1. Zr<sub>3</sub>Si<sub>3</sub>N<sub>8</sub> [Pm]: GGA-PBE CBM effective mass 0.86 m₀
2. Li2Cr3NbO8 [R-3m]: revPBE (remark: not the ground state) CBM effective mass 0.96 m₀
3. thiogallate-type CdAl<sub>2</sub>S<sub>4</sub>, at 2 GPa: GGA-PBEsol CBM effective mass 0.29 m₀
4. GeSi<sub>3</sub>O<sub>8</sub> [C2/m]: r2SCAN+D3(BJ) CBM effective mass 0.43 m₀
5. Ge3Hf3N8 [P-6]: DFT-LDA CBM effective mass 0.34 m₀
6. Hf<sub>2</sub>ZrTiSe<sub>8</sub> [I-4]: PBE+U (remark: doubtful) CBM effective mass 1.27 m₀
7. Ta<sub>3</sub>VO<sub>10</sub> [Pm], at 8 GPa: GGA-PBEsol CBM effective mass 0.72 m₀
8. In<sub>2</sub>Al<sub>3</sub>BN<sub>6</sub> [P3m1], on the lattice of Ga2Al3BN6: revPBE CBM effective mass 0.30 m₀
9. ScGa<sub>3</sub>Al<sub>4</sub>N<sub>8</sub> [Cm]: r²SCAN CBM effective mass 0.28 m₀
10. PbMg<sub>3</sub>S<sub>4</sub> [R3m], at 3 GPa: BLYP CBM effective mass 0.81 m₀
11. Bi<sub>2</sub>Te<sub>2</sub>Se, sheet, +0.75% biaxial strain in its plane: PBE+rVV10L CBM effective mass 0.09 m₀
12. Mo<sub>2</sub>S<sub>3</sub>Te, sheet, -1.5% biaxial strain in its plane: GGA-PBE CBM effective mass 1.06 m₀
13. BiSBr, sheet: GGA-PBE CBM effective mass 0.16 m₀
14. CaSnSe<sub>2</sub> [R-3m], +2.25% biaxial strain in the (11-20) plane: GGA-PBE CBM effective mass 0.20 m₀
15. MgSn3O4 [Pm]: revTPSS CBM effective mass 0.94 m₀
16. WO3 [Cmcm], -2% uniaxial strain along [100]: r²SCAN CBM effective mass 0.36 m₀ [measured: unstrained WO3 (P21/c): electron mass 0.9 m_e (298 K, approximate value)]